DFT results

compound, space group, case, theory, remark, result
Rh2CoIn, I4/mmm, -, DFT (PBEsol), -, incompressibility 199 GPa
In3Ag2Co2Sb3, P3m1, at 4 GPa, OFR2, -, DOS near EF (about ±0.2 eV) 0.493 states/eV per atom
Sc5TiZn6, Immm, -, MACE-MPA-0 (machine-learned potential), -, average volume per atom 18.0 Å³ per atom
K2S3, Cmc21, +1.6% uniaxial strain along [100], DFT (PBEsol), -, total (electronic + ionic) dielectric constant 7.7
CoPd2, Cmcm, spins up-down-up-down, HSE06 hybrid DFT, doubtful, E − E(parallel-spin start) 109.4 meV per Co atom
tetragonal ordered Cs₀.₅K₁.₅S, P4̄m2, -, TASK, -, CBM effective mass 0.46 mₑ
tetragonal YTiVIr₂, I4̄m2, -, LAK, doubtful: it includes the strain energy of another functional's geometry, formation energy from the elements -0.86 eV/atom
triclinic Ga₃BPAs₂Sb, P1, -, r2SCAN meta-GGA, -, CBM effective mass 0.19 mₑ
orthorhombic In₅N₂Sb₃, Imm2, under 3 GPa pressure, r2SCAN meta-GGA, -, lattice constant a 3.358 angstrom; cell parameter along the b axis 24.35 angstrom; unit-cell parameter c 5.514 angstrom; crystallographic density Dx 7.125 g/cc; average nearest-neighbour interatomic distance 2.456 angstrom; distance from indium to the closest atom in its first coordination shell 2.107 angstrom
rhombohedral Mg₅Hg₂Se₃Te₄, R3m, -, vdW-DF, doubtful: it includes the strain energy of another functional's geometry, formation energy from the elements -0.86 eV/atom
CH3Br, P21/c, on the lattice of CH3Cl, DFT-LDA, -, theoretical energy gap 4.14 eV
cubic V₂CrFe, Fm3̄m, in the V₂MoFe lattice, r2SCAN+SOC, "doubtful: the run may have ended in a false, metastable or unconverged electronic or spin state", DOS near EF (about ±0.2 eV) 0.366 states/eV per atom; largest on-site spin moment 0.052 μ_B; magnitude of the largest atomic orbital magnetic moment 0.001 μ_B
orthorhombic ZrV₂N, Cmmm, -, SevenNet-l3i5 (machine-learned potential), -, average volume per atom 13.8 Å³ per atom
orthorhombic ordered In₀.₂₅Al₀.₅Ga₀.₂₅P₀.₇₅Sb₀.₂₅, Ima2, -, HSE06 hybrid DFT, -, energy per atom referenced to the Pm atomic arrangement -5.062 meV/atom
cubic W₂AuSe₄, Fd3̄m, -, PET-OMat-S (machine-learned potential), -, incompressibility 87 GPa
orthorhombic AuPd₄In, Cmmm, -, DFT (PBEsol), -, average volume per atom 15.7 Å³ per atom